DFT results

r2SCAN+rVV10 shifted to the HSE06 gap run on AuInSe2 in I-42m, tetragonal finished: zero-frequency electronic refractive index = 2.67, high-frequency dielectric constant = 7.14, RI at 589 nm = 2.91, optical birefringence (λ → ∞) = 0.049, birefringence at 589 nm = 0.032, direct absorption onset at α = 1 μm⁻¹ = 2.77 eV
r2SCAN+rVV10 shifted to the HSE06 gap run on CsCaDyCl6 in P312, trigonal finished: zero-frequency electronic refractive index = 1.60, high-frequency dielectric constant = 2.57, RI at 589 nm = 1.62, optical birefringence (λ → ∞) = 0.004, birefringence at 589 nm = 0.004, Abbe number Vd = 45
r2SCAN+rVV10 shifted to the HSE06 gap run on ordered KI0.25Br0.75 in Cmmm, orthorhombic finished: zero-frequency electronic refractive index = 1.65, high-frequency dielectric constant = 2.71, RI at 589 nm = 1.67, optical birefringence (λ → ∞) = 0.001, birefringence at 589 nm = 0.001, Abbe number Vd = 34
r2SCAN shifted to the HSE06 gap run on Ca6P2NCl3 in C2/m, monoclinic finished: zero-frequency electronic refractive index = 2.19, high-frequency dielectric constant = 4.81, RI at 589 nm = 2.35, optical birefringence (λ → ∞) = 0.059, birefringence at 589 nm = 0.110, direct absorption onset at α = 1 μm⁻¹ = 2.87 eV